{"compound": "NH2 + bare TiN(111) (Ti-terminated) system", "system": "1.08 intact molecules per nm²", "method": "r²SCAN+rVV10", "remark": "this method missed its lab check; the slab's magnetism is unchecked; the slab's magnetism is probably much exaggerated", "ΔE_ads (negative means binding) [eV]": -4.40}
{"compound": "AlH(CH3)2 on the Al/Ir-terminated (110) surface of IrAl", "method": "rev-vdW-DF2", "remark": "a bond is so stretched that an adsorbate may be little more than its pieces", "d_min(Al–Ir), adsorbate Al to surface Ir [Å]": 2.57, "d_min(Al_ads-Al_surf) [Å]": 3.01, "d_min(H–Ir), adsorbate H to surface Ir [Å]": 1.64, "maximum Al-C bond length within the adsorbate [Å]": 1.99}
{"compound": "HF-mediated Nb–O bond scission in the Nb2O5 model cluster NbO(OH)2-ONbO(OH)2 in water", "system": "microsolvated by 3 extra waters, 1 mol/L etchant, metal binds the entering ligand first", "method": "ωB97M-V/C-PCM//B3LYP-D4", "remark": "this method missed its lab check; a lower path may exist; the metal has fewer neighbors than in many solids, so may react far more easily than its film; the metal may hold too few waters; ωB97M-V's barriers on metals are below measured ones; forms with a further bridge, which can be much lower, were left out", "maximum Gibbs energy rise from the reactants or any on- or off-path minimum to a later transition state at 25 °C [kJ/mol]": 89.4, "log10(k_Eyring/s⁻¹) per bond at 25 °C with 1 mol/L etchant": -2.9}
{"compound": "HfN", "space_group": "Fm-3m", "system": "O migration by the interstitial mechanism, under 1 bar of O2, as if the solution stayed dilute and no compound formed", "method": "RPBE + harmonic transition-state theory on rescaled r²SCAN geometries and vibrations", "remark": "not checked against measurements", "log10 permeability in atoms/(m·s) at 100 °C": -9.4, "log10 permeability in atoms/(m·s) at 400 °C": 2.8, "log10 permeability in atoms/(m·s) at 800 °C": 8.6}
{"compound": "low-density amorphous InGaZnO4 (5.24 g/cm³)", "system": "O atom (bonded to 1 In and 2 Ga at 1.79 to 2.26 Å), sample 3, generated by quenching, no defect introduced", "method": "DFT-r2SCAN", "remark": "such values missed their lab check; a learned potential made the glass", "¹⁷O C_Q [MHz]": -5.41, "EFG asymmetry parameter η": 0.78}
{"compound": "h-BN", "space_group": "P6_3/mmc", "system": "substitutional ruthenium impurity at the boron site", "method": "DFT-HSE06", "shortest Ru–N bond length, q = +1 [Å]": 1.85, "displacement of Ru from the lattice site in charge state +1 [Å]": 1.16, "shortest Ru–N bond length, q = 0 [Å]": 1.90, "displacement of Ru from the lattice site in charge state 0 [Å]": 1.22, "shortest Ru–N bond length, q = -1 [Å]": 1.97, "displacement of Ru from the lattice site in charge state -1 [Å]": 1.34}
{"compound": "reaction MgI(NH2)(g) + e⁻ → MgI(g) + NH2⁺(g) + 2e⁻", "method": "r²SCAN-D4//ωB97X-D3(BJ)", "remark": "not checked against measurements", "thermodynamic threshold energy at 0 K [eV]": 14.37}
{"compound": "elementary step CCHCHCCHC* → CHCCHCHC* + C* on the Si termination of C49-TiSi2(021) in the a < c < b cell setting", "method": "harmonic transition-state theory on rev-vdW-DF2", "remark": "this method missed its lab check on barriers", "log10 of the forward rate constant in s⁻¹ at 200 °C": -2.9, "log10 of the forward rate constant in s⁻¹ at 300 °C": -0.1, "log10 of the forward rate constant in s⁻¹ at 400 °C": 1.9, "common logarithm of the rate constant of the back reaction in s⁻¹ per site, at 300 °C and unit coverages": -2.0}
{"compound": "gas-phase dissociative electron attachment e⁻ + SnMe(SiH3) → Sn(SiH3)⁻ + CH3", "method": "ωB97M-V//ωB97X-D3(BJ)", "remark": "not checked against measurements", "thermodynamic threshold energy at 0 K [eV]": 0.79}
{"compound": "a polycrystalline fluorite NiSi2 interconnect line with a 1 nm nonconducting liner", "system": "trench twice as deep as wide, 295 K, diffuse walls, grains as long as the conductor is wide", "method": "r²SCAN + a Boltzmann-Landauer line model", "remark": "not checked against measurements; some of the line model's inputs missed their lab checks; the grain boundaries' resistance may not be converged", "R/L at 8 nm trench width [Ω/μm]": 10400, "R/L at 10 nm trench width [Ω/μm]": 4820, "R/L at 15 nm trench width [Ω/μm]": 1320, "R/L at 20 nm trench width [Ω/μm]": 556, "R/L at 50 nm trench width [Ω/μm]": 45.7, "R/L at 12 nm trench width [Ω/μm]": 2650}
{"compound": "Ge dangling bond (backed by two Ge and one O) with P in place of the Ge near the interface of HfO2 on Ge(001)", "system": "0.3 Å into the germanium from its lower (001) interface with HfO2 (interface 2)", "method": "DFT-HSE06", "remark": "one site in one model; a metastable level; includes a wider rearrangement of the stack; this method missed its lab check", "Et − Ev (-1/-2), Ge [eV]": 0.41}
{"compound": "Ce-doped orthorhombic Pbcn HfO2 with 6.25% of cation sites doped", "system": "coherent with the (111) plane of the polar phase at +2% biaxial strain, in its own most stable orientation, one SQS supercell (Hf30Ce2O64)", "method": "DFT (LDA)", "remark": "not checked against measurements", "energy above the polar Pca2_1 film [meV per formula unit]": 84.6}
{"compound": "isolated neutral Y–Sn atom pair", "system": "lowest potential curve found, separated-atom asymptote set to zero", "method": "scalar-relativistic PBE0", "remark": "not checked against measurements", "V(r = 1.3 Å) [eV]": 71.85, "V(r = 1.4 Å) [eV]": 49.17, "V(r = 1.5 Å) [eV]": 33.39, "V(r = 1.6 Å) [eV]": 22.41, "V(r = 1.8 Å) [eV]": 9.604, "V(r = 2 Å) [eV]": 3.415}
{"compound": "the gas-phase reaction AlHCl2 → AlCl2 + H", "method": "a collision-limit estimate on PBE0-D3(BJ) with Lindemann falloff", "remark": "not checked against measurements", "upper bound on the rate constant as log10(k/s⁻¹), 300 °C, 100 Pa N2": -17.4}
{"compound": "N-MoO2Br* on amorphous Si3N4 (4.3 NH2 nm⁻², 4.3 NH nm⁻²) formed from MoO2Br2 and N-H* by HBr elimination", "system": "reaction MoO2Br* + H2 → MoHO2* + HBr, 1.16 nm² supercell", "method": "rev-vdW-DF2//r²SCAN+rVV10", "remark": "not checked against measurements; its edge-sharing tetrahedra may be unusually reactive; one patch of a glass that a learned potential made; the precursor's own reaction is doubtful; the slab has a lower form", "reaction barrier from the adsorbed state [eV]": 1.13, "saddle-point energy relative to the isolated reactants [eV]": 1.03, "energy of the separated products relative to the separated reactants [eV]": 1.37}
{"compound": "surface step SiCl* + H* → HCl* + Si* over Si-terminated WSi2(112) (tetragonal phase)", "method": "harmonic transition-state theory on RPBE//rev-vdW-DF2", "log10 of the site-normalized forward rate constant in s⁻¹ at unit coverages, 200 °C": -1.9, "log10 of the site-normalized forward rate constant in s⁻¹ at unit coverages, 300 °C": 0.9, "log10 of the site-normalized forward rate constant in s⁻¹ at unit coverages, 400 °C": 2.8, "common logarithm of the rate constant of the back reaction in s⁻¹ per site, at 300 °C and unit coverages": 9.9}
{"compound": "solid Hf(C5Me5)(C7H15N2)(Me)2 (C7H15N2 has SMILES CCN=C[N-]C(C)(C)C)", "system": "molecular crystal, space group P21/c, 4 formula units per primitive cell, hypothetical packing copied from the Zr analogue, an ordered model of a disordered crystal", "method": "PBE0-D4//rev-vdW-DF2", "remark": "the same calculation in rev-vdW-DF2 missed its lab check on differences between like compounds", "static sublimation energy without vibrational contributions [kJ/mol]": 103.9, "approximate solid-to-gas enthalpy change at 298 K (static energy change − 2RT) [kJ/mol]": 99.0, "ΔE_disp (D4 part of the static sublimation energy) [kJ/mol]": 122.5}
{"compound": "reaction Rh(hfac)(CO)2* + O* → Rh(CO)2* + CF3C(O)2CHC(CF3)O* on Rh(111)", "system": "hfac: hexafluoroacetylacetonate", "method": "optB88-vdW//rev-vdW-DF2", "remark": "the same calculation in rev-vdW-DF2 missed its lab check; the saddle is only one stage's, and another may be higher; DFT didn't follow the whole path", "activation energy Ea (reference: reactants adsorbed separately) [eV]": 1.33}
{"compound": "amorphous In-Ga-Zn oxide (In:Ga:Zn = 1:3:2)", "system": "Ga atom (neighbours O at 1.84, 1.85 and 1.87 Å; nearest metal Ga at 2.59 Å; 1.94 Å from the defect) with the most spin in its sphere at an O vacancy holding one H (charge 0; as H on metal; the missing O was bonded to 2 Ga and 1 Zn; nearest metals Ga at 1.6 Å, Ga at 1.9 Å, Zn at 2.2 Å, Ga at 3.2 Å and Ga at 3.3 Å)", "method": "LAK on r²SCAN geometries", "remark": "not checked against measurements; a learned potential made the glass; the isotropic part lacks core polarization; this form is never the stable one in HSE06", "⁶⁹Ga isotropic hyperfine coupling constant [MHz]": 2286, "⁶⁹Ga principal HFCC (smallest in magnitude) [MHz]": 2205, "principal value of A(⁶⁹Ga) with the second-largest magnitude [MHz]": 2207, "largest-magnitude ⁶⁹Ga A-tensor principal component [MHz]": 2446}
{"compound": "the aqueous reaction CH3C(O)OOH + Si(OH)(GeH3)2(SiH3) → CH3COOH + Si(OH)(GeH3)2(OSiH3)", "system": "undissociated molecules at 1 mol/L in pure water, no explicit solvent", "method": "PBE0-D3(BJ)/SMD//B3LYP-D4", "remark": "checked against only a few measurements", "reaction free energy at 25 °C [kJ/mol]": -491.8}
{"compound": "the aqueous reaction H2O2 + Si(SiH3)(OSiH3)3 → H2O + Si(OSiH3)4", "system": "undissociated molecules at 1 mol/L in pure water, no explicit solvent", "method": "ωB97M-V/SMD//B3LYP-D4", "remark": "checked against only a few measurements", "reaction free energy at 25 °C [kJ/mol]": -545.4, "electronic energy of reaction [kJ/mol]": -561.2}
{"compound": "SiO2 on the {0001} faces of 4H-SiC (structural model 2)", "system": "Si atom (bonded to 4 O at 1.61 to 1.62 Å; 4.7 Å into the amorphous SiO2 from the interface at the C face (000-1) of 4H-SiC) in a stack", "method": "PBEsol ΔSCF on HSE06 geometries", "remark": "atoms' shifts narrowly missed their lab check; one small model of the interface; the frozen core made Si's shifts 12% too large in test molecules; includes this model's interface dipole", "Si 2p chemical shift from the average binding energy in the bulk-like region of the 4H-SiC [eV]": 2.72, "initial-state Si 2p binding-energy shift, referenced to the average in the 4H-SiC interior [eV]": 1.18, "screening contribution to the Si 2p binding energy shift relative to the average in the 4H-SiC interior [eV]": 1.54}
{"compound": "Mo3Si", "space_group": "Pm-3n", "system": "off-center O on the Si site", "method": "PBEsol + defect scattering theory", "remark": "not checked against measurements", "dρ_0/dc (c → 0) [μΩ cm per at.%]": 16.8}
{"compound": "Al2O3 (amorphous, 7.2 surface F per nm²)", "system": "C atom (bonded to 2 O and C) of intact adsorbed acetic acid, at a coverage of 0.90/nm²", "method": "PBEsol ΔSCF on r²SCAN+rVV10 geometries", "remark": "not checked against measurements; one small patch, and a learned potential made the glass; the surface is metastable, as it has a lower form; less sure, as electrons probably drifted into a level that the hole pulls down", "C 1s core-electron binding energy shift (ΔCEBE) relative to C bound to 2 O and C in an isolated AcOH molecule [eV]": 1.25}
{"compound": "reaction TaCp(CO)* → Ta(Cp)* + CO* on Si-terminated TaSi2(10-12)", "method": "optB88-vdW//rev-vdW-DF2", "remark": "the same calculation in rev-vdW-DF2 missed its lab check; the surface itself rearranges", "Ea from the adsorbed reactant [eV]": 0.60}
{"compound": "aqueous equilibrium [Ce(C3H3O4)(H2O)7]²⁺ + H2O ⇌ [Ce(C3H2O4)(H2O)8]⁺ + H⁺", "system": "ligand, in any protonation state: malonate", "method": "ωB97M-V/SMD//B3LYP-D4 with no outer waters and a literature proton hydration energy", "remark": "this method missed its lab check; the method's mean absolute error on like measurements is 4.1 log units", "pKa value at 25 °C": 2.2, "standard Gibbs energy of reaction (ΔrG°) at 25 °C [kJ/mol]": 12.7}
{"compound": "Ni", "space_group": "Fm-3m", "system": "atomic oxygen adsorbed on the (111) surface, O in an hcp hollow at the {100}-microfaceted (A) step of unreconstructed (557), coordinated to 2 step-edge Ni and 1 terrace Ni, terrace width 12.0 Å, O spacing 7.3 Å along the step", "method": "RPBE on rescaled PBEsol geometries", "remark": "not checked against measurements", "relative energy ΔE with respect to the most favorable terrace site [eV]": -0.17}
{"compound": "Ge(100)-(2×1):F with one F per dimer atom", "system": "etch step F2(g) → F (on a further Ge and a further Ge) + F (on the site's neighbour Ge), with the surface's Ge-Ge parted (the first reaction of F2 near the Ge-Ge dimer bond of (*Ge)2(*GeF)GeF), 1.28 nm² surface cell", "method": "r²SCAN+rVV10", "remark": "its k-points omit Γ, so the gap may be too wide", "highest occupied level of the slab relative to the vacuum level before reaction [eV]": -7.30, "LUMO level of the slab before the etch step (E_vac = 0) [eV]": -5.94}
{"compound": "GaN", "system": "gallium-site vacancy neighboring a substitutional germanium impurity at the gallium site, Q = 0, S = 1, ~C1", "method": "PBEsol on HSE06 geometries", "total net spin on gallium atoms [electrons]": 0.01, "total net spin on germanium atoms [electrons]": 0.00, "total net spin on nitrogen atoms [electrons]": 1.99}
{"compound": "antipolar orthorhombic (Pbca) Hf0.5Zr0.5O2 with Ca on 6.25% of the cation sites and W on 6.25% of the cation sites", "system": "stress-free, one quasi-random Hf14Zr14Ca2W2O64 cell", "method": "DFT (LDA)", "remark": "not checked against measurements", "relative energy with respect to the ferroelectric Pca2_1 phase [meV per formula unit]": -14.7}
{"compound": "gas-phase dissociation GaMe2(SH) → GaMe2 + SH", "method": "ωB97M-V//ωB97X-D3(BJ)", "remark": "not checked against measurements", "ΔE_diss(0 K) [eV]": 3.81}
{"compound": "surface reaction SiH4(ads) + Cl(ads) → SiH3(ads) + HCl(ads) on W(110)", "method": "harmonic transition-state theory on r²SCAN+rVV10//rev-vdW-DF2", "remark": "the same calculation in rev-vdW-DF2 missed its lab check on barriers; only an estimate, as no saddle converged", "log10 of the site-normalized forward rate constant in s⁻¹ at unit coverages, 200 °C": -10.6, "log10 of the site-normalized forward rate constant in s⁻¹ at unit coverages, 300 °C": -6.2, "log10 of the site-normalized forward rate constant in s⁻¹ at unit coverages, 400 °C": -3.1, "common logarithm of the rate constant of the back reaction in s⁻¹ per site, at 300 °C and unit coverages": 11.8}